First-principles data

At the BEEF-vdW level, TaCo3S4 (space group P-43m) (remark: not the ground state; doubtful: the cells may be in different spin or electronic states, so their differences needn't come from the stated change; without LO-TO splitting) shows a top zone-centre optical mode of 390 cm^-1.